[r2SCAN] potassium protactinium oxide K3PaO4 in Cmmm, No. 65: density-of-states mass of conduction electrons = 9.2 m_0, effective density of states for electrons at T = 300 K = 7e+20 per cm³, gap to the next-higher conduction band = 0.28 eV, effective mass of holes = 5.0 m_0, hole DOS effective mass = 5.3 m_0, effective density of states in the valence band at 300 K = 3.1e+20 per cm³
[r²SCAN+rVV10] rubidium potassium mercury bromide Rb3K3HgBr8 in R-3m, No. 166: density-of-states mass of conduction electrons = 0.73 m_0, effective density of states for electrons at T = 300 K = 1.6e+19 per cm³, gap to the next-higher conduction band = 2.48 eV, effective mass of holes = 9.7 m_0, hole DOS effective mass = 13 m_0, effective density of states in the valence band at 300 K = 1.1e+21 per cm³
[r²SCAN+rVV10] cesium copper iodide CsCu2I3 in Cmcm, No. 63: density-of-states mass of conduction electrons = 0.32 m_0, effective density of states for electrons at T = 300 K = 4.6e+18 per cm³, gap to the next-higher conduction band = 0.38 eV, effective mass of holes = 1.4 m_0, hole DOS effective mass = 1.3 m_0, effective density of states in the valence band at 300 K = 3.8e+19 per cm³
[r²SCAN+rVV10] Tl3Ce2NpSe6 in C2/m: density-of-states mass of conduction electrons = 13 m_0, effective density of states for electrons at T = 300 K = 1.1e+21 per cm³, ΔE to next CB (same spin) = 0.00 eV, energy separation to the opposite-spin conduction band minimum = 0.39 eV, hole DOS effective mass = 17 m_0, effective density of states in the valence band at 300 K = 1.7e+21 per cm³
[r²SCAN+U+rVV10] Fr2VCl6 in I4/mmm: density-of-states mass of conduction electrons = 1.8 m_0, effective density of states for electrons at T = 300 K = 6.3e+19 per cm³, ΔE to next CB (same spin) = 0.14 eV, energy separation to the opposite-spin conduction band minimum = 0.82 eV, effective mass of holes = 7.0 m_0, hole DOS effective mass = 5.6 m_0
[r2SCAN] CaGe3Se4 in Pm, No. 6: density-of-states mass of conduction electrons = 1.5 m_0, effective density of states for electrons at T = 300 K = 4.4e+19 per cm³, gap to the next-higher conduction band = 0.08 eV, effective mass of holes = 0.28 m_0, hole DOS effective mass = 0.28 m_0, effective density of states in the valence band at 300 K = 3.7e+18 per cm³
[r²SCAN+U+rVV10] rubidium nickel ruthenium bromide RbNiRuBr6 in P312, No. 149: density-of-states mass of conduction electrons = 9.4 m_0, effective density of states for electrons at T = 300 K = 7.2e+20 per cm³, ΔE to next CB (same spin) = 1.12 eV, effective mass of holes = 11 m_0, hole DOS effective mass = 8.6 m_0, effective density of states in the valence band at 300 K = 6.3e+20 per cm³
[r²SCAN+rVV10] rubidium lanthanum plutonium bromide RbLaPuBr6 in P-31c, No. 163: density-of-states mass of conduction electrons = 18 m_0, effective density of states for electrons at T = 300 K = 1.9e+21 per cm³, ΔE to next CB (same spin) = 0.00 eV, energy separation to the opposite-spin conduction band minimum = 0.12 eV, hole DOS effective mass = 25 m_0, effective density of states in the valence band at 300 K = 3.2e+21 per cm³